DFT results

| formula | space group | method | result |
|---|---|---|---|
| triclinic C14H18N2S6 | P-1 | r²SCAN+rVV10 | conduction-band density-of-states effective mass 6.3 m_0; effective density of states at the conduction band edge at 300 K 4e+20 cm^-3; energy distance from the lowest conduction band to the next 1.59 eV; effective mass (holes) 4.0 m_0; density of states effective mass of holes 5.2 m_0; effective density of states at the valence band edge at 300 K 3e+20 cm^-3 |
| monoclinic SnSc2Se4 | C2/m | r²SCAN+rVV10 | conduction-band density-of-states effective mass 0.96 m_0; effective density of states at the conduction band edge at 300 K 2.4e+19 cm^-3; energy distance from the lowest conduction band to the next 0.47 eV; effective mass (holes) 0.53 m_0; density of states effective mass of holes 0.64 m_0; effective density of states at the valence band edge at 300 K 1.3e+19 cm^-3 |
| PbAlRuO6 | P-31c | r²SCAN | conduction-band density-of-states effective mass 3.1 m_0; effective density of states at the conduction band edge at 300 K 1.3e+20 cm^-3; energy distance to the next-lowest conduction band with the same spin orientation 0.00 eV; effective mass (holes) 4.7 m_0; density of states effective mass of holes 5.7 m_0; effective density of states at the valence band edge at 300 K 3.4e+20 cm^-3 |
| monoclinic ScSe2 | C2/m | r²SCAN | conduction-band density-of-states effective mass 1.6 m_0; effective density of states at the conduction band edge at 300 K 5.1e+19 cm^-3; energy distance from the lowest conduction band to the next 0.28 eV; effective mass (holes) 0.92 m_0; density of states effective mass of holes 3.0 m_0; effective density of states at the valence band edge at 300 K 1.3e+20 cm^-3 |